compound  symmetry  system  method  remark  result  experiment
MoIrO$_{5}$  Amm2  pressurized to 2 GPa  DFT (PBEsol)  -  density of states within about 0.2 eV of the Fermi level 0.262 states/eV per atom  -
Fe5Ga3  Cmmm  -  PET-OMat-S (machine-learned potential)  doubtful: it relaxed to a cell whose proportions differ from the given one's by over 8%; without LO-TO splitting  top optical phonon 284 cm-1  -
GaCuMg$_{2}$Se$_{4}$  Ama2  -  HSE06 hybrid DFT  -  energy relative to the I-42m order 27.80 meV/atom  -
Li2VF6  P-31m  -  r2SCAN meta-GGA  -  energy of formation -3.2 eV/atom  -
silicon carbide (SiC)  P$\bar{4}$m2  -  HSE06 hybrid DFT  -  density of states within about 0.2 eV of the Fermi level 0.183 states/eV per atom  -
Co6HfZrTiSi6  Fmm2  -  HSE03  -  volume 13 Å³/atom  -
GaInLa$_{4}$N$_{2}$  P$\bar{6}$m2  -  PBEsol+SOC  -  density of states within about 0.2 eV of the Fermi level 1.077 states/eV per atom  -
CoB  P-6m2  on the lattice of RuB  DFT-LDA  -  density of states within about 0.2 eV of the Fermi level 0.766 states/eV per atom; mean Fermi velocity 2.494 10⁵ m/s; largest spin moment on one atom 0.000 μB  -
PbAg$_{2}$SiSe$_{2}$Te$_{2}$  C2  -  HSE06 hybrid DFT  -  energy of formation -0.3 eV/atom  -
Ga$_{3}$Co$_{4}$Cr  P4/mmm  -  DFT-LDA  -  energy of formation -0.2 eV/atom  -
PtBaTeS$_{6}$  P312  -  MACE-MPA-0 (machine-learned potential)  without LO-TO splitting  top optical phonon 340 cm-1  -
Al$_{5}$N$_{4}$P  I$\bar{4}$m2  -  r2SCAN meta-GGA  -  volume 12 Å³/atom  -
ZnNa$_{4}$P$_{2}$  R$\bar{3}$m  -  DFT (PBEsol)  -  mean electron mass 0.20 m_e  -
gallium nitride (GaN)  Fmm2  -  r2SCAN+rVV10  doubtful: it relaxed to a cell whose proportions differ from the given one's by over 8%  computed smallest direct gap 2.073 eV  GaN (wurtzite, P63mc): band gap = 3.44 eV (300 K)
InPd$_{7}$  I4/mmm  uniaxial [001] strain of -1.5%  r2SCAN meta-GGA  -  mean transverse strain 0.666 %  -
C$_{4}$H$_{4}$Cl$_{2}$  P$\bar{1}$  pressurized to 3 GPa  PBEsol+D3  -  computed band gap 2.3 eV  -
SiNH$_{6}$F  R3m  pressurized to 1 GPa  HSE06+D3  -  computed band gap 6.6 eV  -
Be2NiPdO6  R3  -  RPA@r2SCAN  -  energy of formation -1.3 eV/atom  -
AlGaZnSe$_{4}$  I$\bar{4}$  -  MACE-MPA-0 (machine-learned potential)  -  lowest optical phonon at the zone centre (negative if imaginary) 75.47 cm⁻¹  -
Al$_{2}$ScGaN$_{4}$  I$\bar{4}$m2  -  optB86b-vdW  doubtful: it includes the strain energy of another functional's geometry  energy of formation -1.2 eV/atom  -
Hg$_{2}$ZnMgSeTe$_{3}$  Pm  -  r2SCAN meta-GGA  -  computed band gap 0.5 eV  -
HgCdTe$_{2}$  P4/mmm  -  DFT-LDA  -  volume 26 Å³/atom  -
GaSb$_{2}$Se  R3m  strained +5.4% in shear between [0001] and [11$\bar{2}$0]  HSE06+D3(BJ)  -  density of states within about 0.2 eV of the Fermi level 0.297 states/eV per atom; mean Fermi velocity 6.812 10⁵ m/s  -
Ga$_{3}$AlIn$_{2}$Se$_{6}$  P$\bar{1}$  P$\bar{1}$ ordering, 20% unlike pairs  HSE06+D3(BJ)  doubtful: it includes the strain energy of another functional's geometry  energy relative to the Cm order 7.959 meV/atom  -
silver iron sulfide (AgFeS$_{2}$)  I$\bar{4}$  -  DFT (PBEsol)  -  largest spin moment on one atom 2.841 μB  -
CuF2  Pa-3  -  BEEF-vdW  -  computed band gap 0.0 eV  -
Ni$_{6}$CuW  P4/mmm  -  r2SCAN meta-GGA  -  density of states within about 0.2 eV of the Fermi level 0.755 states/eV per atom  -
calcium silicon nitride (CaSiN$_{2}$)  I$\bar{4}$2d  -  DFT (PBEsol)  -  energy of formation -1.4 eV/atom  -
Sr2PbH8  C2/m  -  HSE06 hybrid DFT  doubtful: it includes the strain energy of another functional's geometry  energy of formation 0.0 eV/atom  -
Fe2Co5Ni5  C2/m  +1% biaxial strain in the (010) plane  EAM (force field)  -  energy relative to the unstrained cell 0.946 meV/atom; mean in-plane stress, positive in tension 1.291 GPa  -
SiSn  P6$_{3}$mc  -  GFN1-xTB (tight binding)  -  bulk modulus 64 GPa  -
GaKOS  Pmm2  -  r2SCAN meta-GGA  -  energy of formation -1.4 eV/atom  -